{"formula": "ordered Mg0.5Cd0.5Sn0.5Ge0.5O3", "sg": "R3, #146", "xc": "PBEsol", "hole mass (harmonic mean over directions) [m_e]": 1.946}
{"formula": "La2CoNiO6", "sg": "R-3, #148", "xc": "PBE+U", "volume [Å³ per atom]": 11.7}
{"formula": "HfCrCN", "sg": "R3m, #160", "case": "at 5 GPa", "xc": "WC", "calculated band gap [eV]": 0.00}
{"formula": "ordered CdS0.5Se0.25Te0.25", "sg": "Cm, #8", "case": "-1.5% uniaxial strain along [010]", "xc": "PBEsol", "longest distance from Cd to its first shell of neighbours [Å]": 2.763, "mean transverse strain [%]": 0.534}
{"formula": "In2CO", "sg": "P4/mmm, #123", "xc": "LDA", "remark": "doubtful: it includes the strain energy of another functional's geometry", "energy relative to the R-3m order [meV/atom]": -64.80}
{"formula": "Cu2WS2Se2", "case": "sheet, +1.6% biaxial strain in its plane", "xc": "HSEsol", "remark": "doubtful", "electron affinity [eV]": 4.17}
{"formula": "Ge2Si", "sg": "I-4m2, #119", "case": "+2% biaxial strain in the (110) plane, other dimensions held", "xc": "rev-vdW-DF2", "remark": "doubtful: the gap is so narrow that the bands may be inverted", "hole mass (harmonic mean over directions) [m_e]": 0.042}
{"formula": "AuCoSn2", "sg": "P3m1", "case": "+1.5% biaxial strain in the (0001) plane", "xc": "PET-MAD-S 1.6 (machine-learned potential)", "volume [Å³ per atom]": 19.9}
{"formula": "Ca5OSe4", "sg": "I4/mmm, #139", "xc": "PBE+D3", "energy of formation [eV per atom]": -2.14}
{"formula": "HfZr2NbO8", "sg": "Pmm2, #25", "case": "+1.2% biaxial strain in the (001) plane", "xc": "PET-OMat-S (machine-learned potential)", "energy relative to the unstrained cell [meV/atom]": 5.245, "mean in-plane stress, positive in tension [GPa]": 6.109}
{"formula": "MnCrF5", "sg": "C2/c, #15", "xc": "PBE+U", "net moment [μB per atom]": 1.14}
{"formula": "GaInO3", "sg": "R3c, #161", "xc": "PBE", "density [g/cm³]": 6.733, "mean distance to the nearest neighbour [Å]": 1.998, "lattice constant a [Å]": 5.324, "lattice constant c [Å]": 14.02, "mean distance from the In site to its 6 nearest neighbours [Å]": 2.205}
{"formula": "Re3MoO12", "sg": "Cmmm, #65", "xc": "r²SCAN", "remark": "doubtful: it includes the strain energy of another functional's geometry", "energy of formation [eV per atom]": -1.76}
{"formula": "α-quartz SiO2", "sg": "P3121", "xc": "PBE", "remark": "doubtful", "hole mass (harmonic mean over directions) [m_e]": 3.463}
{"formula": "GaAlNAs", "sg": "Pmc21", "xc": "PBE", "volume [Å³ per atom]": 16.4}
{"formula": "ordered Cd0.4Hg0.2Zn0.4S", "sg": "Cm, #8", "case": "+0.5% uniaxial strain along [010]", "xc": "PBE", "longest distance from Zn to its first shell of neighbours [Å]": 2.404, "mean transverse strain [%]": -0.159}